According to LAK on r2SCAN geometries, an O atom (neighbours Ga at 1.85 Å (which has 4 O), Zn at 1.86 Å (2 O), Ga at 1.87 Å (4 O); 3.16 Å from the defect) at an O vacancy (charge +1; the missing O was bonded to 2 Ga and 2 Zn; nearest metals Zn at 1.8 Å, Ga at 2.1 Å, Ga at 2.4 Å, Zn at 2.6 Å and Ga at 3.1 Å) in amorphous InGaZnO4 of low density (5.53 g/cm³) (remark: a learned potential made the glass; this form is never the stable one in HSE06) has a s-channel spin population in the atom's projector augmented-wave sphere of 0.008 electrons and an on-site p spin magnetisation within the PAW radius of 0.095 electrons.